DFT results

K2Tl3InBr6 (C2) by PBEsol → shear modulus (VRH average) 7.32 GPa, isotropic Young's modulus in the Voigt–Reuss–Hill (VRH) scheme 19.47 GPa, ω$_{max}$(Γ) of the simulation cell 122.6 cm^-1, ΔE$_{mix}$ vs. Immm KTl$_{2}$Br$_{3}$ and Immm KIn$_{2}$Br$_{3}$ 0.088 meV per atom, ν$_{H}$ 0.329, longitudinal sound velocity v$_{l}$ (polycrystalline) 2.383 km s⁻¹
K$_{2}$NaNbO$_{4}$ (I-4) by PBEsol → shear modulus (VRH average) 9.81 GPa, isotropic Young's modulus in the Voigt–Reuss–Hill (VRH) scheme 26.70 GPa, second-order elastic constant C$_{11}$ 64.07 GPa, second-order elastic constant C$_{12}$ 27.74 GPa, second-order elastic constant C$_{13}$ 33.64 GPa
Li$_{2}$SOH$_{2}$ (Pmn2$_{1}$) by MACE-MPA-0 (machine-learned potential) → shear modulus (VRH average) 15.56 GPa, isotropic Young's modulus in the Voigt–Reuss–Hill (VRH) scheme 39.75 GPa, ω$_{max}$(Γ) of the simulation cell 3651 cm^-1, ΔE$_{mix}$ vs. Ama2 LiOH and Ama2 LiSH 56.31 meV per atom, ν$_{H}$ 0.277, longitudinal sound velocity v$_{l}$ (polycrystalline) 5.820 km s⁻¹
Hf$_{3}$TiCN$_{3}$ (Amm2) by MACE-MPA-0 (machine-learned potential) → shear modulus (VRH average) 164.6 GPa, isotropic Young's modulus in the Voigt–Reuss–Hill (VRH) scheme 410.1 GPa, ν$_{H}$ 0.246, longitudinal sound velocity v$_{l}$ (polycrystalline) 6.470 km s⁻¹, S-wave velocity of the polycrystalline material 3.756 km s⁻¹, Debye temperature from elastic wave velocities 552.4 K
KLiMgS2 (I-4m2) by PET-OMAD-S (machine-learned potential) → shear modulus (VRH average) 11.56 GPa, isotropic Young's modulus in the Voigt–Reuss–Hill (VRH) scheme 30.31 GPa, second-order elastic constant C$_{11}$ 70.08 GPa, second-order elastic constant C$_{12}$ 7.71 GPa, second-order elastic constant C$_{13}$ 10.77 GPa, second-order elastic constant C$_{33}$ 45.44 GPa
TiTa$_{2}$Mo$_{3}$ (Cmm2) by EAM (force field) → shear modulus (VRH average) 80.76 GPa, isotropic Young's modulus in the Voigt–Reuss–Hill (VRH) scheme 213.5 GPa, ν$_{H}$ 0.322, longitudinal sound velocity v$_{l}$ (polycrystalline) 5.154 km s⁻¹, S-wave velocity of the polycrystalline material 2.641 km s⁻¹, Debye temperature from elastic wave velocities 344.7 K
Be$_{4}$CdSSe$_{4}$ (Imm2) by PET-OMAD-S (machine-learned potential) → shear modulus (VRH average) 40.76 GPa, isotropic Young's modulus in the Voigt–Reuss–Hill (VRH) scheme 102.6 GPa, ν$_{H}$ 0.259, longitudinal sound velocity v$_{l}$ (polycrystalline) 5.256 km s⁻¹, S-wave velocity of the polycrystalline material 2.997 km s⁻¹, Debye temperature from elastic wave velocities 377.2 K
WRe$_{2}$S$_{2}$Se$_{4}$ (Cm) by rVV10 → shear modulus (VRH average) 27.57 GPa, isotropic Young's modulus in the Voigt–Reuss–Hill (VRH) scheme 69.79 GPa, ν$_{H}$ 0.266
MgHf$_{3}$N$_{4}$ (Pm-3m) by PET-OMAD-S (machine-learned potential) → shear modulus (VRH average) 179.8 GPa, isotropic Young's modulus in the Voigt–Reuss–Hill (VRH) scheme 424.1 GPa, second-order elastic constant C$_{11}$ 515.5 GPa, second-order elastic constant C$_{12}$ 72.77 GPa, second-order elastic constant C$_{44}$ 156.4 GPa, ν$_{H}$ 0.179
MgNiPdAl (I4/mmm) by PET-OMat-S (machine-learned potential) → shear modulus (VRH average) 38.87 GPa, isotropic Young's modulus in the Voigt–Reuss–Hill (VRH) scheme 104.4 GPa, ω$_{max}$(Γ) of the simulation cell 327.6 cm^-1, ΔE$_{mix}$ vs. P4/mmm MgNi$_{2}$Al and P4/mmm MgPd$_{2}$Al 18.23 meV per atom, ν$_{H}$ 0.343, longitudinal sound velocity v$_{l}$ (polycrystalline) 5.093 km s⁻¹
BeCdSn$_{2}$Sb$_{3}$As (Cm) by MACE-MPA-0 (machine-learned potential) → shear modulus (VRH average) 16.79 GPa, isotropic Young's modulus in the Voigt–Reuss–Hill (VRH) scheme 45.11 GPa, ω$_{max}$(Γ) of the simulation cell 474.8 cm^-1, ΔE$_{mix}$ vs. I-42m BeCdSn$_{2}$As$_{4}$ and I-42m BeCdSn$_{2}$Sb$_{4}$ 7.570 meV per atom, ν$_{H}$ 0.344, longitudinal sound velocity v$_{l}$ (polycrystalline) 3.577 km s⁻¹
La2Ti2O7 (C2/m) by PBEsol → shear modulus (VRH average) 25.03 GPa, isotropic Young's modulus in the Voigt–Reuss–Hill (VRH) scheme 68.94 GPa, ν$_{H}$ 0.377, longitudinal sound velocity v$_{l}$ (polycrystalline) 5.303 km s⁻¹, S-wave velocity of the polycrystalline material 2.354 km s⁻¹
ZrPtGa2 (Cmcm) by MACE-MPA-0 (machine-learned potential) → shear modulus (VRH average) 52.19 GPa, isotropic Young's modulus in the Voigt–Reuss–Hill (VRH) scheme 139.1 GPa, ν$_{H}$ 0.333, longitudinal sound velocity v$_{l}$ (polycrystalline) 4.488 km s⁻¹, S-wave velocity of the polycrystalline material 2.247 km s⁻¹, Debye temperature from elastic wave velocities 291.3 K
oP10-chromium tetraboride by PET-OMAD-S (machine-learned potential) → shear modulus (VRH average) 246.1 GPa, isotropic Young's modulus in the Voigt–Reuss–Hill (VRH) scheme 563.0 GPa, ω$_{max}$(Γ) of the simulation cell 923.4 cm^-1, ν$_{H}$ 0.144, longitudinal sound velocity v$_{l}$ (polycrystalline) 11.62 km s⁻¹, S-wave velocity of the polycrystalline material 7.493 km s⁻¹
In5Al3Sb8 (R3m) by PET-MAD-S 1.6 (machine-learned potential) → shear modulus (VRH average) 22.82 GPa, isotropic Young's modulus in the Voigt–Reuss–Hill (VRH) scheme 58.72 GPa, second-order elastic constant C$_{11}$ 80.67 GPa, second-order elastic constant C$_{12}$ 30.25 GPa, second-order elastic constant C$_{13}$ 25.73 GPa, second-order elastic constant C$_{33}$ 87.69 GPa
HfTa2WC4 (Pmm2) by PET-OMAD-S (machine-learned potential) → shear modulus (VRH average) 141.5 GPa, isotropic Young's modulus in the Voigt–Reuss–Hill (VRH) scheme 366.3 GPa, ν$_{H}$ 0.294, longitudinal sound velocity v$_{l}$ (polycrystalline) 5.778 km s⁻¹, S-wave velocity of the polycrystalline material 3.121 km s⁻¹, Debye temperature from elastic wave velocities 465.9 K
ZnCd3STe3 (P3m1) by PBEsol → shear modulus (VRH average) 11.50 GPa, isotropic Young's modulus in the Voigt–Reuss–Hill (VRH) scheme 31.74 GPa, second-order elastic constant C$_{11}$ 54.27 GPa, second-order elastic constant C$_{12}$ 39.43 GPa, second-order elastic constant C$_{13}$ 32.37 GPa, second-order elastic constant C$_{33}$ 83.86 GPa
HfCu$_{2}$Zn (Fm-3m) by PET-OMAD-S (machine-learned potential) → shear modulus (VRH average) 36.08 GPa, isotropic Young's modulus in the Voigt–Reuss–Hill (VRH) scheme 99.27 GPa, second-order elastic constant C$_{11}$ 157.7 GPa, second-order elastic constant C$_{12}$ 121.0 GPa, second-order elastic constant C$_{44}$ 56.58 GPa, ν$_{H}$ 0.376
BeCdSn$_{2}$Sb$_{2}$As$_{2}$ (Fmm2) by MACE-MPA-0 (machine-learned potential) → shear modulus (VRH average) 17.81 GPa, isotropic Young's modulus in the Voigt–Reuss–Hill (VRH) scheme 47.78 GPa, ω$_{max}$(Γ) of the simulation cell 482.9 cm^-1, ΔE$_{mix}$ vs. I-42m BeCdSn$_{2}$As$_{4}$ and I-42m BeCdSn$_{2}$Sb$_{4}$ 16.63 meV per atom, ν$_{H}$ 0.342, longitudinal sound velocity v$_{l}$ (polycrystalline) 3.683 km s⁻¹
RhLiCu$_{4}$ (F-43m) by PET-MAD-S 1.6 (machine-learned potential) → shear modulus (VRH average) 61.85 GPa, isotropic Young's modulus in the Voigt–Reuss–Hill (VRH) scheme 160.0 GPa, second-order elastic constant C$_{11}$ 194.3 GPa, second-order elastic constant C$_{12}$ 96.60 GPa, second-order elastic constant C$_{44}$ 72.43 GPa, ν$_{H}$ 0.293
HfTaTi$_{2}$N$_{2}$ (Pm) by PET-MAD-S 1.6 (machine-learned potential) → shear modulus (VRH average) 119.9 GPa, isotropic Young's modulus in the Voigt–Reuss–Hill (VRH) scheme 300.0 GPa, ν$_{H}$ 0.251, longitudinal sound velocity v$_{l}$ (polycrystalline) 5.969 km s⁻¹, S-wave velocity of the polycrystalline material 3.443 km s⁻¹, Debye temperature from elastic wave velocities 481.3 K
Cd$_{4}$ZnHgSe$_{6}$ (P1) by PBEsol → shear modulus (VRH average) 16.83 GPa, isotropic Young's modulus in the Voigt–Reuss–Hill (VRH) scheme 45.71 GPa, ω$_{max}$(Γ) of the simulation cell 201.0 cm^-1, ΔE$_{mix}$ vs. Cc Cd$_{2}$HgSe$_{3}$ and Cc Cd$_{2}$ZnSe$_{3}$ 3.122 meV per atom, ν$_{H}$ 0.358, longitudinal sound velocity v$_{l}$ (polycrystalline) 3.544 km s⁻¹
Ta$_{4}$GeSi$_{7}$ (P4mm) by MACE-MPA-0 (machine-learned potential) → shear modulus (VRH average) 112.5 GPa, isotropic Young's modulus in the Voigt–Reuss–Hill (VRH) scheme 278.0 GPa, second-order elastic constant C$_{11}$ 334.0 GPa, second-order elastic constant C$_{12}$ 41.94 GPa, second-order elastic constant C$_{13}$ 96.97 GPa, second-order elastic constant C$_{33}$ 475.8 GPa
TaAu (Pm-3m), SL with (m, n) = (1, 1) by EAM (force field) (remark: doubtful: the cell is unstable against strain in DFT) → shear modulus (VRH average) 41.63 GPa, isotropic Young's modulus in the Voigt–Reuss–Hill (VRH) scheme 116.5 GPa, ν$_{H}$ 0.399, longitudinal sound velocity v$_{l}$ (polycrystalline) 3.814 km s⁻¹, S-wave velocity of the polycrystalline material 1.564 km s⁻¹, Debye temperature from elastic wave velocities 199.5 K
In2AlP2As (I-4m2) by GFN1-xTB (tight binding) → shear modulus (VRH average) 22.44 GPa, isotropic Young's modulus in the Voigt–Reuss–Hill (VRH) scheme 60.44 GPa, second-order elastic constant C$_{11}$ 103.7 GPa, second-order elastic constant C$_{12}$ 41.44 GPa, second-order elastic constant C$_{13}$ 55.29 GPa, second-order elastic constant C$_{33}$ 80.80 GPa
Zr$_{6}$Si$_{2}$Al (P-62m) by PET-OMAD-S (machine-learned potential) → shear modulus (VRH average) 44.09 GPa, isotropic Young's modulus in the Voigt–Reuss–Hill (VRH) scheme 116.8 GPa, second-order elastic constant C$_{11}$ 174.4 GPa, second-order elastic constant C$_{12}$ 85.15 GPa, second-order elastic constant C$_{13}$ 89.05 GPa, second-order elastic constant C$_{33}$ 130.4 GPa
Cd$_{2}$Al (Cmmm) by PET-OMAD-S (machine-learned potential) → shear modulus (VRH average) 11.10 GPa, isotropic Young's modulus in the Voigt–Reuss–Hill (VRH) scheme 31.39 GPa, ν$_{H}$ 0.414, longitudinal sound velocity v$_{l}$ (polycrystalline) 3.274 km s⁻¹, S-wave velocity of the polycrystalline material 1.256 km s⁻¹, Debye temperature from elastic wave velocities 156.8 K
ScMnFe$_{3}$Co (R3m) by MACE-MPA-0 (machine-learned potential) → shear modulus (VRH average) 60.92 GPa, isotropic Young's modulus in the Voigt–Reuss–Hill (VRH) scheme 157.3 GPa, ω$_{max}$(Γ) of the simulation cell 287.8 cm^-1, ΔE$_{mix}$ vs. F-43m ScMnFe$_{4}$ and F-43m ScMnCo$_{4}$ -1.340 meV per atom, ν$_{H}$ 0.291, longitudinal sound velocity v$_{l}$ (polycrystalline) 5.551 km s⁻¹
Mn$_{4}$Fe$_{2}$Si$_{3}$Ge$_{3}$ (Imm2) by SevenNet-0 (machine-learned potential) → shear modulus (VRH average) 43.94 GPa, isotropic Young's modulus in the Voigt–Reuss–Hill (VRH) scheme 121.5 GPa, ω$_{max}$(Γ) of the simulation cell 400.9 cm^-1, ΔE$_{mix}$ vs. Cmmm Mn$_{2}$FeGe$_{3}$ and Cmmm Mn$_{2}$FeSi$_{3}$ 2.022 meV per atom, ν$_{H}$ 0.382, longitudinal sound velocity v$_{l}$ (polycrystalline) 6.138 km s⁻¹
YSc$_{2}$InN$_{4}$ (Cmmm) by PET-OMAD-S (machine-learned potential) → shear modulus (VRH average) 115.1 GPa, isotropic Young's modulus in the Voigt–Reuss–Hill (VRH) scheme 286.0 GPa, ν$_{H}$ 0.243, longitudinal sound velocity v$_{l}$ (polycrystalline) 7.582 km s⁻¹, S-wave velocity of the polycrystalline material 4.419 km s⁻¹, Debye temperature from elastic wave velocities 631.9 K
TiTaCoAl$_{5}$ (P4/mmm) by PET-OMat-S (machine-learned potential) (remark: not the ground state) → shear modulus (VRH average) 58.61 GPa, isotropic Young's modulus in the Voigt–Reuss–Hill (VRH) scheme 150.2 GPa, second-order elastic constant C$_{11}$ 154.6 GPa, second-order elastic constant C$_{12}$ 113.6 GPa, second-order elastic constant C$_{13}$ 76.00 GPa, second-order elastic constant C$_{33}$ 190.7 GPa
Mg$_{3}$CdO$_{4}$ (P3m1) by PET-OMAD-S (machine-learned potential) → shear modulus (VRH average) 37.19 GPa, isotropic Young's modulus in the Voigt–Reuss–Hill (VRH) scheme 100.4 GPa, second-order elastic constant C$_{11}$ 157.9 GPa, second-order elastic constant C$_{12}$ 87.76 GPa, second-order elastic constant C$_{13}$ 80.76 GPa, second-order elastic constant C$_{33}$ 195.6 GPa